Simulation summary

BiAuSnTe3 (space group P21/m)
functional: r²SCAN+rVV10 shifted to the HSE06 gap
n∞: 4.76
high-frequency relative permittivity: 22.6
real part of the complex refractive index at 589 nm: 5.53
long-wavelength birefringence: 0.845
birefringence value (Δn) at λ = 589 nm: 0.791
absorption threshold for vertical transitions at α = 1 μm⁻¹: 1.20 eV

K3NaCr2O8 (space group C2/c)
functional: r²SCAN shifted to the HSE06 gap
n∞: 1.85
high-frequency relative permittivity: 3.41
real part of the complex refractive index at 589 nm: 1.90
long-wavelength birefringence: 0.034
birefringence value (Δn) at λ = 589 nm: 0.038
Abbe's number: 20
measured: K3NaCr2O8 (hexagonal, P-3m1): refractive index 1.7278 (at 589 nm, in the basal plane)

K2CoPt2O6 (space group C2/m, monoclinic)
functional: r²SCAN+U shifted to the HSE06 gap
n∞: 2.16
high-frequency relative permittivity: 4.67
real part of the complex refractive index at 589 nm: 2.25
long-wavelength birefringence: 0.310
birefringence value (Δn) at λ = 589 nm: 0.367
Abbe's number: 16

CdSiO3 (space group P21/c)
functional: r²SCAN shifted to the HSE06 gap
n∞: 1.72
high-frequency relative permittivity: 2.97
real part of the complex refractive index at 589 nm: 1.74
long-wavelength birefringence: 0.026
birefringence value (Δn) at λ = 589 nm: 0.029
Abbe's number: 52
measured: CdSiO3 (orthorhombic): refractive index 1.739 (at 589 nm, single value listed)